{"formula": "MgInSiN3", "sg": "P42nm", "xc": "r²SCAN", "theoretical band-gap energy [eV]": 2.61}
{"formula": "monoclinic Si2Sb3", "sg": "No. 11", "xc": "r2SCAN+rVV10", "V/N [Å³ per atom]": 26.9}
{"formula": "orthorhombic Ir2Si3", "sg": "No. 31", "xc": "r²SCAN", "crystallographic density Dx [g/cm³]": 10.53, "energy above the convex hull of competing phases [meV per atom]": 114, "cohesive energy of the solid [eV atom⁻¹]": 6.22, "DOS at the Fermi level [per eV per atom]": 0.25}
{"formula": "(211)-oriented cubic BaMoO3 surface", "xc": "r²SCAN", "surface energy σ [J/m2]": 1.37}
{"formula": "triclinic Cu2Zr2O5", "sg": "No. 2", "xc": "r²SCAN", "highest magnetic moment on any atom [Bohr magnetons]": 0.60, "magnetisation μ0M [T]": 0.03, "absolute value of the spin polarization at EF [%]": 5, "energy gain of the FM state over the most stable alternative spin configuration [meV per magnetic atom]": -13}
{"formula": "monoclinic Cu2TiO4", "sg": "No. 10", "xc": "r2SCAN+U+rVV10", "crystallographic density Dx [g/cm³]": 5.39, "energy above the convex hull of competing phases [meV per atom]": 33}
{"formula": "trigonal CaGe2Bi2", "sg": "No. 147", "xc": "r²SCAN", "E_form [eV atom⁻¹]": -0.30}
{"formula": "monoclinic Co2VO5", "sg": "No. 15", "xc": "r2SCAN+U", "crystallographic density Dx [g/cm³]": 4.35, "energy above the convex hull of competing phases [meV per atom]": 66}
{"formula": "rhombohedral Bi3ScIr4O14", "sg": "No. 166", "xc": "r²SCAN", "bulk elastic modulus [GPa]": 207}
{"formula": "Hg3Cd4Te6I2", "sg": "Cm", "case": "(110) surface", "xc": "r2SCAN+rVV10", "surface energy σ [J/m2]": 0.25}
{"formula": "orthorhombic Pt3S2", "sg": "No. 71", "xc": "r2SCAN+rVV10", "crystallographic density Dx [g/cm³]": 12.35, "energy above the convex hull of competing phases [meV per atom]": 188, "cohesive energy of the solid [eV atom⁻¹]": 5.13, "DOS at the Fermi level [per eV per atom]": 0.57}
{"formula": "cubic SbTe3", "sg": "No. 229", "case": "spin-unpolarized", "xc": "r2SCAN+rVV10", "E_form [eV atom⁻¹]": 0.04}